Calculated properties

Nb2Ir2InSb (I-42d), (001) surface, ending in Nb2InSb over 2 Ir by r2SCAN -> work function 4.07 eV
Ru2O5 (C2/c), (100) surface, ending in half a plane of O over O and Ru by r2SCAN -> work function 6.72 eV
Zr5Sn2C3 (R-3m), (0001) surface, ending in Zr over C by r2SCAN -> work function 4.48 eV
YbMg₂Bi₂ (P3̄m1, no. 164), (101̄1) slab, Mg-terminated, with Bi beneath by r2SCAN+rVV10 -> work function 2.97 eV
Mn3GeC (I4/mcm), (110) surface, ending in Mn over Mn2C2 by r2SCAN -> work function 4.36 eV
Ca2Pd3In (R-3m), (10-11) surface, ending in Ca over Pd2In by r2SCAN -> work function 2.17 eV
Fe₃NiAl₄ (P4/mmm, no. 123), (100) slab, terminated by 4 Al, with Fe₃Ni beneath by r2SCAN -> work function 3.98 eV
Ti₂VIn (P4/mmm, no. 123), (001) slab, In-terminated, with Ti beneath by r2SCAN -> work function 3.96 eV
YCr₄Al₈ (I4/mmm, no. 139), (101) slab, terminated by a half-occupied layer of Al, with Al and Cr₂Al₂ beneath by r2SCAN -> work function 4.37 eV
Ti₆Mn₅Pt (Immm, no. 71), (011) slab, Ti-terminated, with Mn beneath by r2SCAN -> work function 3.58 eV
Zr6Ru7Al16 (Fm-3m), (100) surface, ending in 4 Al over 4 Al and Zr by r2SCAN -> work function 3.73 eV
ScFe₆Sn₆ (P6/mmm, no. 191), (101̄0) slab, ScFe₂Sn₂-terminated, with 2 Sn beneath by r2SCAN -> work function 4.06 eV
Ce₅C₆Br₃ (C2/m, no. 12), (314̄) slab, terminated by 2 Ce, with CeC₆Br₃ beneath by r2SCAN -> work function 2.68 eV
NbPt₂Zn (P4/mmm, no. 123), (100) slab, NbZn-terminated, with 2 Pt beneath by r2SCAN -> work function 3.71 eV
LaRhSi₂ (Cmcm, no. 63), (001) slab, LaRhSi₂-terminated, with LaRhSi₂ beneath by r2SCAN -> work function 3.71 eV
C14 HfAl₂, (101̄0) slab, Hf₂Al-terminated, with 2 Al beneath by r2SCAN -> work function 3.93 eV